{"compound": "ZrSn3S8", "space_group": "R-3m, no. 166", "method": "PET-OMat-S (machine-learned potential)", "C44 [GPa]": 18.90, "isotropic Poisson ratio (VRH)": 0.239, "longitudinal wave velocity of the polycrystalline aggregate [km/s]": 4.093, "isotropic aggregate V_S [km/s]": 2.395, "Debye temperature (elastic) [K]": 272.8}
{"compound": "ordered Ga0.5Al0.5As0.5Sb0.5", "space_group": "P3m1, no. 156", "method": "PET-OMAD-S (machine-learned potential)", "C44 [GPa]": 25.39}